Computed values

Crystal & Symmetry & System & Functional & Remark & Nb impurity formation energy, referenced to bulk Nb and bulk Si [eV] \\
\hline
Si2Ti & #63 & Nb incorporated on the Si sublattice, lowest-energy inequivalent site & DFT (r2SCAN) & not checked against measurements & 0.95 \\